First-principles data

formula; symmetry; system; theory; remark; result
bare W(110); -; "band of the bend of CH bonded to two C and Ru (the 2nd highest in wavenumber of 6 such; one mode per cell) at the reacting site after the step RuCp2 → Ru(C5H5)* + C5H5*, 1.1 nm² cell"; rev-vdW-DF2; "not checked against measurements; the product may have lower forms"; absolute IR intensity A per cell (E-field perpendicular to the surface) 0.0 km/mol
GaMe3 adsorbed on hydroxylated MgO(111), with 13.1 bridging OH per nm²; -; coverage 1.09 per nm², intact; r2SCAN+rVV10; not checked against measurements; E_ads (negative for stable adsorption) -1.09 eV
Ir(acac)3 on Ir(211) with 2.2 preadsorbed Si atoms per nm²; -; 1.82 nm² cell, acac: acetylacetonate; rev-vdW-DF2; -; "nearest-neighbour C_ads–Ir_surf distance 2.15 angstrom; nearest-neighbour O_ads–Ir_surf distance 2.12 angstrom; nearest-neighbour C_ads–Si_surf distance 2.41 angstrom; nearest-neighbour O_ads–Si_surf distance 1.78 angstrom; maximum C-C bond length within the adsorbate 1.50 angstrom; longest Ir-O bond length in the adsorbate 2.09 angstrom"
interstitial Si near the interface of Si4O5N2 on Si(001); -; located 0.3 Å inside the amorphous Si4O5N2 layer from interface 1, coordinated by 1 N + 3 Si at charge +2 and by 1 O + 2 Si at charge -2; HSE06; "one site in one model; includes a wider rearrangement of the stack; the defect moves or rebonds away from this site; a charge may be bound only by the small cell; this method missed its lab check"; effective electron correlation energy, U_eff, of the defect in charge state -1 -0.97 eV
zinc-blende GaAs; F-43m; Cu on Ga's site next to a vacancy of As, charge -1, atom: As with 1 Cu at 2.30 Å and 3 Ga at 2.41 to 2.43 Å, 2.3 Å from the defect; PBEsol ΔSCF on r2SCAN geometries; "such values missed their lab check; one k-point can split like atoms by about 0.3 eV"; ΔBE(As 3d) vs. defect-free bulk -0.65 eV
rutile (titanium(IV) oxide); -; molybdenum on the titanium site (MoTi), charge -1, spin 3/2, about D2h symmetry, nucleus: Ti with 6 O at 1.92 to 2.00 Å, 3.56 Å from the atom with the most spin, mean of 4 alike; DD-PBE0 on HSE06 geometries; -; integrated spin magnetization in the atom's Voronoi volume 0.049 electrons
GaN(0001), with OH on three in four of the top Ga atoms and H2O on the rest; -; "surface O atom (bonded to 2 H and Ga; donating 2 H bonds to O; 0.1 Å below the adsorbate-free surface's top heavy atom) beside the adsorbed product of the step O-H* + Si2Cl6 → O-Si(SiCl3)Cl2* + HCl (SiCl3 = trichlorosilyl), coverage 0.95 per nm²"; PBEsol ΔSCF on r2SCAN+rVV10 geometries; "its lab check passed, but had no case like this; the slab has an unscreened polarization field; the surface is metastable, as it has a lower form; the slab's own field lowers the top's lines by roughly 0.2 eV against the substrate's; the product may have lower forms"; binding energy E_b of the oxygen 1s level with respect to the vacuum level of the surface without adsorbates (calibrated to one measured line) 537.90 eV
beryllium-doped HfO2 in the polar Pca2_1 phase, Be on 3.12% of cation sites with compensating V_O on 1.56% of O sites; -; -2% biaxially strained (001) film, disorder represented by a single Hf31BeO63 SQS, concerted polarization flip via Pbcm as the oxygens pass between cations from one side of their plane to the other; r2SCAN; "the same calculation in r2SCAN+rVV10 missed its lab check; real films switch at far lower fields"; "forward intrinsic coercive field (maximum-slope estimate from the switching path) 21.7 MV/cm; E_c (intrinsic, max. path slope, backward) 19.9 MV/cm"
amorphous In-Ga-Zn-O (In:Ga:Zn = 1:4:1); -; "Ga atom (bonded to 4 O; 3.36 Å from the defect) at an O vacancy (charge +2; the missing O was bonded to 3 Ga; nearest metals Ga at 1.7 Å, Ga at 2.3 Å, Ga at 2.3 Å, Ga at 3.4 Å and Ga at 3.6 Å)"; r2SCAN; "not checked against measurements; a learned potential made the glass; without the cell's charged background, about 0.2 eV higher per unit of positive charge; with the core hole its sign may differ"; "initial-state Ga 1s core-level binding energy shift relative to the Ga average in the defect-free film -0.01 eV; initial-state ΔBE(Ga 1s) vs. the same atom without the defect 0.14 eV"
a-InZnO (In:Zn = 1:2); -; "O atom (bonded to 1 In and 3 Zn; 2.90 Å from the defect) at interstitial H (charge +1; as a hydroxyl; nearest metals Zn at 2.5 Å, Zn at 2.6 Å, Zn at 2.6 Å, Zn at 2.7 Å and Zn at 2.9 Å)"; HSE06 on r2SCAN geometries; "such values missed their lab check; a learned potential made the glass"; ¹⁷O C_Q -2.33 MHz
2H-molybdenum(IV) selenide; P63/mmc; palladium on the molybdenum site (PdMo); G0W0@r2SCAN + r2SCAN+rVV10 relaxation energies; "less sure for a partly filled d or f shell; a charge may not be stable; not converged with the cell's size; not checked against measurements"; (-/2-) thermodynamic transition level above the valence band edge 1.30 eV
theta-aluminum(III) oxide; -; hafnium–vacancy defect pair (HfAl–VAl), charge -1, spin 1/2, on the Al site with 4 O at a mean 1.77 Å and the Al site with 6 O at a mean 1.93 Å, about Cs symmetry, nucleus: Al with 4 O at 1.75 to 1.80 Å, 3.13 Å from the atom with the most spin, mean of 2 alike; HSE06; the isotropic part lacks core polarization; "a_iso(²⁷Al) -1.15 MHz; axial part b of the aluminum-27 hyperfine interaction (A∥ = A_iso + 2b) 0.58 MHz"
V_O in amorphous In-Ga-Zn-O (In:Ga:Zn = 1:1:4 at. ratio); -; realization no. 4 of the 156-atom cell; DD-PBE0 + transition-state theory with r2SCAN prefactors; "a learned potential made the glass; not checked against measurements; corrected for the glass's own relaxation"; "log10 of the defect diffusion coefficient in cm²/s for charge state +2 at 100 °C -20.2; log10 of the defect diffusion coefficient in cm²/s for charge state +2 at 200 °C -16.2; log10 of the defect diffusion coefficient in cm²/s for charge state +2 at 300 °C -13.7"
4H-carborundum; -; arsenic–chlorine defect pair (AsSi–ClC), 4H polytype, charge +1, spin 1/2, on the hexagonal site of C and the hexagonal site of Si, about Cs symmetry, nucleus: C with 4 Si at 1.88 to 1.89 Å, 4.4 Å from the atom with the most spin; r2SCAN on HSE06 geometries; in a test radical the isotropic part was over 25% off the all-electron value; "isotropic HFCC for ¹³C 23.1 MHz; ¹³C anisotropic hyperfine parameter b (A∥ = a + 2b) 1.40 MHz"
hydroxylated (-111) surface of monoclinic HfO2 with 2.3 terminal and 2.3 bridging OH groups per nm²; -; "C atom (bonded to 3 H and N; one of 4 alike) of intact adsorbed Mo(NtBu)2(NMe2)2, 0.57 nm⁻² coverage"; HSE06 ΔSCF on r2SCAN+rVV10 geometries; not checked against measurements; C 1s ΔE_B vs. gas-phase Mo(NtBu)2(NMe2)2 C bonded to 3 H and N -0.87 eV
pristine Ru(0001); -; one impact of a neutral 75 eV Ar atom, normally incident on a substrate at 0 K, aimed 0.1 Å off the outermost ruthenium atom, along a line 0.10 Å from top-layer ruthenium and 1.48 Å from ruthenium 2.0 Å beneath the top, depths from the outermost substrate atom, negative on the vacuum side; r2SCAN molecular dynamics; one trajectory, not a mean; "E_kin,proj(t = 22.7 fs) 13.96 eV; E_kin,proj(t = 29.4 fs) 17.69 eV; E_kin,proj(t = 36.4 fs) 18.35 eV; E_kin,proj(t = 43.3 fs) 18.46 eV; E_kin,proj(t = 50.2 fs) 18.46 eV"